First-principles data

GGA-PBEsol run on hydroxylated (101) face of α-cristobalite SiO2 with 4.9 OH nm⁻² present as single silanols, band of the Hf-O stretch of O bonded to C and Hf (mixed with the bend of OH bonded to Hf and Si; one mode per cell) at the reacting site after the step O-HfCl3* + MeOH → O-HfCl2(OMe)* + HCl (earlier: HfCl4 binds at O-H and loses Cl as HCl), slab model with a cell area of 1.6 nm² (remark: not checked against measurements; the product may have lower forms; less sure, as it couples to atoms that were held; rough, from few k-points) finished: I_IR per cell (in-plane, x + y) = 95 km/mol